CdIn in Pmmn, -4.5% biaxial strain in the (001) plane by PBE+D3 (remark: doubtful) -> average Fermi velocity 11.65 10⁵ m/s
gamma-BrCu, +3% biaxial strain in the (001) plane by GFN1-xTB (tight binding) -> elastic strain energy 4.694 meV/atom, half-trace of the in-plane stress tensor (compression negative) 1.028 GPa